{"compound": "amorphous gallium zinc oxide with an atomic Ga:Zn ratio of 1:2", "system": "O atom (bonded to 1 Ga and 3 Zn; to 1 Ga and 2 Zn without the defect; 2.39 Å from the defect) at an O vacancy (charge +2; the missing O was bonded to 1 Ga and 3 Zn; nearest metals Ga at 1.8 Å, Zn at 2.2 Å, Zn at 2.3 Å, Zn at 2.3 Å and Zn at 3.1 Å)", "method": "DFT (r2SCAN)", "remark": "not checked against measurements; a learned potential made the glass; without the cell's charged background, about 0.2 eV higher per unit of positive charge; with the core hole its sign may differ", "initial-state O 1s binding-energy shift (relative to its element's mean in the defect-free film) [eV]": 0.28, "initial-state O 1s binding-energy shift (relative to the same atom without the defect) [eV]": 0.89}
{"compound": "w-aluminium nitride", "system": "complex formed by substitutional Sc on the Al site and substitutional Ca on the Al site, charge +1, spin 1, about Cs symmetry", "method": "hybrid DFT (HSE06)", "net spin on all the Al atoms [electrons]": -0.01, "net spin on all the Ca atoms [electrons]": 0.10, "net spin on all the N atoms [electrons]": 1.91, "net spin on all the Sc atoms [electrons]": 0.00}
{"compound": "α-AlF3(01-12), six-coordinated site", "system": "reaction Al* + F* + CF3COOH(g) → Al(CF3COO)* + HF(g) at a top Al atom (originally bonded to 6 F), 1.92 nm² cell", "method": "r2SCAN+rVV10", "remark": "not checked against measurements", "reaction energy of the ligand's uptake [eV]": -1.06}
{"compound": "reaction H2O* + F* → HF* + OH* on Ru(0001) precovered with 11.8 F per nm²", "system": "1.02 nm² cell", "method": "r2SCAN+rVV10//rev-vdW-DF2", "remark": "not checked against measurements; an adsorbed state may be short-lived", "reaction energy (each species adsorbed separately) [eV]": 0.13}
{"compound": "pristine Si(001)(2×1)", "system": "band of the antisymmetric Ge-H stretch of GeH2 bonded to Ge (mixed with the antisymmetric Ge-H stretch of GeH2 bonded to two Ge; one mode per cell) at the reacting site after the step Ge2H6(g) → Ge2H5* + H* (at the two atoms of one dimer (bare Ge and bare Ge)), 2.4 nm² cell", "method": "DFT-PBEsol", "remark": "the product may have lower forms", "mean length of the stretching bonds [Å]": 1.542}
{"compound": "tetragonal SrTiO3", "space_group": "I4/mcm", "system": "Pt on Ti's site, charge +1, spin 1/2, about C1 symmetry, nucleus: O with 1 Pt at 1.94 Å, 1 Ti at 2.04 Å and 3 Sr at 2.66 to 2.78 Å, 1.94 Å from the atom with the most spin", "method": "DD-PBE0 on HSE06 geometries", "remark": "some of the distortion may be the host's own", "isotropic ¹⁷O hyperfine coupling a [MHz]": -6.92, "axial ¹⁷O hyperfine coupling b (A∥ = a + 2b) [MHz]": -19.2, "quadrupole coupling eQVzz/h of ¹⁷O [MHz]": -6.68, "net spin on the atom (in its Voronoi cell) [electrons]": 0.118}
{"compound": "bixbyite diindium trioxide", "system": "complex formed by an O monovacancy and substitutional Hf on the In site, on the In site with 6 O neighbours at a mean 2.19 Å, net spin 0 μB at charge +3 and 1 μB at charge +2", "method": "DFT (r2SCAN)", "remark": "the pair isn't bound at some charges; from an extrapolated curve; such values missed their lab check", "relaxation energy (charge +2, from the geometry of charge +3) [eV]": 0.45, "Huang Rhys factor (charge +2, from the geometry of charge +3)": 21}
{"compound": "OH⁻-induced splitting of MoO2(OH)-OMoO2OH (MoO3 model cluster) at its Mo–O bond under aqueous conditions", "system": "2 further explicit waters, etchant at 1 mol/L, hydrolysis", "method": "LC-ωPBE-D3(BJ)/SMD//B3LYP-D4", "remark": "this method missed its lab check; includes the metal's uptake of water; the metal may hold too few waters; forms with a further bridge, which can be much lower, were left out", "Gibbs energy of the reactant complex relative to the separated reactants (25 °C) [kJ/mol]": -98.3, "Gibbs energy of the transition state relative to the separated reactants (Mo-O breaks, 25 °C) [kJ/mol]": -69.6, "Gibbs energy of the product complex relative to the separated reactants (25 °C) [kJ/mol]": -83.2}
{"compound": "Pt(MeCp)Me3 adsorbed on bare In0.5Ga0.5As(110)", "system": "coverage 0.69 per nm², intact", "method": "r2SCAN+rVV10", "remark": "partly dissociated, with a bond stretched by over 18%; the alloy is an ordered stand-in", "net Bader charge on the adsorbate [e]": -0.22, "vacuum level shift on adsorption [eV]": -0.38}
{"compound": "amorphous gallium zinc oxide with an atomic Ga:Zn ratio of 1:5", "system": "O atom (bonded to 1 Ga and 3 Zn; 2.72 Å from the defect) at an O vacancy holding one H (charge -1; as H on metal; the missing O was bonded to 1 Ga and 3 Zn; nearest metals Zn at 1.6 Å, Zn at 2.2 Å, Zn at 2.2 Å, Ga at 2.3 Å and Zn at 3.3 Å)", "method": "DFT (r2SCAN)", "remark": "not checked against measurements; a learned potential made the glass; it may ionize in a larger cell; metals trap two of the electrons, and in HSE06 such forms are almost never as stable as charge +1; without the cell's charged background, about 0.2 eV higher per unit of positive charge; with the core hole its sign may differ", "initial-state O 1s binding-energy shift (relative to its element's mean in the defect-free film) [eV]": -0.20, "initial-state O 1s binding-energy shift (relative to the same atom without the defect) [eV]": 0.04}
{"compound": "α-cristobalite SiO2(101) with 2.4 OSiMe3 and 2.4 OH per nm²", "system": "Ti atom (bonded to 4 F, and to O of the surface) of intact adsorbed TiF4, coverage 0.61 per nm²", "method": "r2SCAN ΔSCF on r2SCAN+rVV10 geometries", "remark": "not checked against measurements; one of several forms of this termination; less sure for a transition metal in a compound", "initial-state part of the Ti 2p3/2 shift (relative to Ti bonded to 4 F in gaseous TiF4) [eV]": -0.66}
{"compound": "thermally activated ALD of Ir on iridium (111) with an Ir(hexafluoroacetylacetonato)(CO)2 half-cycle followed by the NH3 half-cycle", "system": "doses: 10 Pa for 2 s then 100 Pa for 10 s, with 5 s purges, hfac: hexafluoroacetylacetonate", "method": "a mean-field microkinetic model on optB88-vdW//rev-vdW-DF2 (worse than guessing on published processes)", "remark": "this model missed its lab check; the model has no sink for the precursor's carbon, so any that stays limits growth; no sign that the precursor is stable", "highest temperature of the ALD window (scanned from 50 to 400 °C) [°C]": 400}
{"compound": "otherwise unpassivated InAs(110) surface", "system": "reaction Al(CH3)2* → AlCH3* + CH3* (decomposition of an adsorbed fragment; the group's CH3 moves to a surface In atom that is bonded to its site, and its Al atom bonds to a surface As atom that is two bonds from its site) at two bonded surface atoms (In-CH3 and As-Al(CH3)2), 1.57 nm² cell", "method": "transition-state theory on RPBE//r2SCAN+rVV10", "remark": "r2SCAN+rVV10 missed its lab check on barriers; the surface rearranged as it relaxed", "log10 of the rate constant of crossing the barrier in s⁻¹ (from the start of the path, 400 °C)": 6.3, "log10 of the rate constant of crossing the barrier in s⁻¹ (from the start of the path, 550 °C)": 7.4, "log10 of the rate constant of crossing the barrier in s⁻¹ (from the start of the path, 700 °C)": 8.2}
{"compound": "hafnium zirconate (HfZrO4)", "space_group": "Pc, #7", "system": "complex formed by substitutional Ti on the Hf site and substitutional C on the O site, polar orthorhombic phase, Hf and Zr in alternate (001) planes, charge -2, at a 4-fold site of O, C1 symmetry, local vibrational mode: the only one, mainly a stretch of Ti-C", "method": "DFT (r2SCAN)", "share of the mode's kinetic energy (on the defect's C)": 0.79, "share of the mode's kinetic energy (on a Ti 1.88 Å from the defect's C)": 0.07, "share of the mode's kinetic energy (on an O 2.67 Å from the defect's C)": 0.03}
{"compound": "reaction Ge(GeH3)(OH)2-GeH3 + H2O (Ge-Ge cleavage, aqueous, Ge cluster model)", "system": "4 further explicit waters, in pure water, associative path", "method": "PBE0-D3(BJ)/SMD//B3LYP-D4", "remark": "this method missed its lab check; the change with temperature is unreliable; ωB97M-V's barriers for Ge and SiGe are far above those from measured etch rates", "log10 of the Eyring rate per bond in s⁻¹ (80 °C, in pure water)": -7.7, "log10 of the Eyring rate per bond in s⁻¹ (160 °C, in pure water)": -5.8}
{"compound": "wurtzite GaN containing 4.17 at.% iron relative to total cations", "system": "stress-free, one quasi-random Ga46Fe2N48 cell", "method": "hybrid DFT (HSE06)", "remark": "not checked against measurements", "lattice constant a [Å]": 3.187, "lattice constant c [Å]": 5.179}
{"compound": "vapor-phase conversion of CrO2Cl2 and CH3 into CrO2Cl and CH3Cl by an abstraction mechanism", "method": "PBE0-D3(BJ)//ωB97X-D3(BJ)", "remark": "the same calculation in ωB97M-V missed its lab check on activation energies", "activation enthalpy at 298 K (from separated reactants, doublet path) [kJ/mol]": -9.4}
{"compound": "Ga–O bond cleavage by HF in the gallium silicate cluster model Ga(OH)2(H2O)-OSi(OH)3 in aqueous solution", "system": "3 further explicit waters, etchant at 1 mol/L, a path on which the metal first binds the new group", "method": "PBE0-D3(BJ)/SMD//B3LYP-D4", "remark": "this method missed its lab check; the metal has fewer neighbors than in many solids, so may react far more easily than its film; the metal may hold too few waters; ωB97M-V's barriers on metals are below measured ones; forms with a further bridge, which can be much lower, were left out", "Gibbs energy barrier at 25 °C (largest rise from the reactants or any minimum reached first) [kJ/mol]": 36.4, "log10 of the Eyring rate per bond in s⁻¹ (25 °C, 1 mol/L of etchant)": 6.4}
{"compound": "bare Ge(100), with buckled dimers (p(2×2))", "system": "gain peak (mostly the C-H stretch of CH3 bonded to N; the lower in wavenumber of 2 such) in the infrared difference spectrum (after less before, reacting groups only, field normal to the surface, 20 cm-1 line width) of the step Hf(NMe2)4 → Hf(NMe2)3* + NMe2*, 1.3 nm² cell", "method": "r2SCAN+rVV10", "remark": "not checked against measurements; the product may have lower forms", "infrared intensity gained (per cell, as that of one line of the same height) [km/mol]": 18}
{"compound": "Ta(CH3)3Cl2* dissociation to Ta(CH3)3Cl* + Cl* over Al-precovered, Al-terminated Al3Ta(110) (17.2 adatoms/nm²)", "system": "1.4 nm² cell", "method": "rev-vdW-DF2", "remark": "this method missed its lab check on clean surfaces' barriers; it binds differently on the clean surface", "energy of the transition state less that on the clean surface, both relative to the gas [eV]": 0.13}
{"compound": "aqueous [Hf(H2PO4)2(H2O)6]²⁺", "system": "dodecahedral, singlet, ligand bound by 2 phosphoryl O, protonated at phosphoryl O ×4; ligand, in any protonation state: phosphate", "method": "B3LYP-D4/C-PCM with no outer waters", "bond length from Hf to the ligand's phosphoryl O [Å]": 2.067, "shortest bond length from Hf to water [Å]": 2.253, "longest bond length from Hf to water [Å]": 2.307}
{"compound": "wurtzite gallium mononitride", "system": "Pt interstitial, charge +3, spin 1/2, about C1 symmetry, nucleus: N with 4 Ga at 1.98 to 2.03 Å and 1 Pt at 2.37 Å, 2.37 Å from the atom with the most spin", "method": "DD-PBE0 on HSE06 geometries", "remark": "this charge is never the stable one", "isotropic ¹⁴N hyperfine coupling a [MHz]": 39.1, "axial ¹⁴N hyperfine coupling b (A∥ = a + 2b) [MHz]": 7.84, "quadrupole coupling eQVzz/h of ¹⁴N [MHz]": 1.11, "net spin on the atom (in its Voronoi cell) [electrons]": 0.158}
{"compound": "rock-salt TaC", "space_group": "Fm-3m", "system": "Cu on Ta's site", "method": "DFT-PBEsol", "remark": "not checked against measurements", "lowest principal value of the elastic dipole (positive if it expands the crystal) [eV]": -1.8, "middle principal value of the elastic dipole (positive if it expands the crystal) [eV]": -1.8, "highest principal value of the elastic dipole (positive if it expands the crystal) [eV]": -0.6}
{"compound": "hydroxylated monoclinic HfO2(-111) surface (2.3 terminal OH/nm², 2.3 bridging OH/nm²)", "system": "Ta atom (in C8H20N2OTa; bonded to 2 N and O, and to 2 O of the surface) of the adsorbed product of the step O-Ta(NtBu)(NEt2)2* + H2O → O-Ta(NtBu)(NEt2)(OH)* + HNEt2 (earlier: Ta(NtBu)(NEt2)3 binds at O-H and loses NEt2 as HNEt2), coverage 0.76 per nm²", "method": "PBEsol ΔSCF on r2SCAN+rVV10 geometries", "remark": "its lab check passed, but had no case like this; its calibration, in a metal, may not carry over; the product may have lower forms; less sure for a transition metal in a compound", "core-level Ta 4f7/2 binding energy (from the vacuum level of the adsorbate-free surface, calibrated to one measured line) [eV]": 29.79}